We ran HSE06 hybrid DFT on a nitrogen–boron defect pair (N_{B}–B_{N}) in h-BN in #194 (at the measured lattice, charge 0, C1 but nearly Cs symmetry, local vibrational mode: the only one, shared by the defect's B and N) and found that its harmonic vibrational frequency (96-site supercell, single k-point) is 1723 cm⁻¹.

We ran HSE06 ΔSCF on r²SCAN geometries on a strontium–aluminum defect pair (Sr_{Zr}–Al_{Zr}) in monoclinic ZrO₂ in #14 (charge -3, atom: Sr with 7 O at 2.30 to 2.57 Å, part of the defect) (remark: such values missed their lab check, which had only other elements) and found that its Sr 3d core-level shift with respect to Sr_Zr in the -2 charge state is 0.22 eV.